Computed values

Ga₆AlBN₄As₄ (P1, triclinic) by r2SCAN -> energy of mixing from Ga3BN2As2 and Ga3AlN2As2 in the Cm structure 5.347 meV/atom